DFT results

ZrAgPdSn (F-43m, No. 216) by DFT (r2SCAN) (remark: doubtful) -> energy of mixing from ZrPd2Sn and ZrAg2Sn in the Fm-3m structure -30.38 meV/atom